{"formula": "zinc blende cadmium selenide", "sg": "#216", "case": "neutral Se vacancy, Se-rich conditions", "xc": "r²SCAN+rVV10", "formation energy [eV]": 3.00}
{"formula": "orthorhombic CsCuO₂", "sg": "#63", "case": "neutral O vacancy, O-rich conditions", "xc": "r²SCAN", "formation energy [eV]": 2.17}
{"formula": "Nd2InTe", "sg": "Cmcm", "case": "neutral In vacancy, In-rich", "xc": "r²SCAN+rVV10", "formation energy [eV]": 2.61}
{"formula": "Ba4Pd3Cu", "sg": "Pmm2", "case": "neutral Ba vacancy, Ba-rich", "xc": "r²SCAN+rVV10", "formation energy [eV]": 2.03}